DFT results

When TiSnGeSiO8 (P1) is calculated with r2SCAN+D3(BJ)-ATM (remark: doubtful: it includes the strain energy of another functional's geometry), the mixing enthalpy with respect to C2 Sn2GeSiO8 and C2 Ti2GeSiO8 is 6.438 meV/atom.